First-principles data

crystal & space group & theory & color coordinate L* & a* & b* coordinate in CIELAB colour space & C*$_{ab}$ \\
\hline
CaScSi$_2$ & Amm2 & r²SCAN & 70 & -4 & 0.00 & 4 \\
VCr$_2$PtN & P4/mmm & r²SCAN & 79 & -1 & -1 & 1 \\
GdCu2In & Fm-3m & r²SCAN & 81 & 0.00 & 24 & 24 \\
Sc2GaSi & P21/m & r²SCAN & 73 & -4 & 1 & 4 \\
Rh$_2$AuGa$_2$ & P4/mbm & r²SCAN & 76 & 3 & 12 & 12 \\
tau-boride Zr$_2$Ni$_{21}$B$_6$ & - & r²SCAN & 78 & -1 & 2 & 3 \\
Ta$_4$FeRu$_3$ & I4/mmm & r²SCAN & 77 & -1 & -2 & 2 \\
Ag3Zn4Ga2 & P3m1 & r²SCAN & 91 & 0.00 & 0.00 & 1 \\
Zr$_4$In & Imma & r²SCAN & 79 & 2 & 2 & 3 \\
Y$_2$In$_3$Ga$_2$ & Cmmm & r²SCAN & 83 & 1 & 2 & 3 \\
ZrNb$_3$Ru$_4$ & Pmmm & r²SCAN & 79 & -1 & -4 & 4 \\
BaIrZnGa$_2$ & P4/mmm & r²SCAN & 71 & -1 & -3 & 3 \\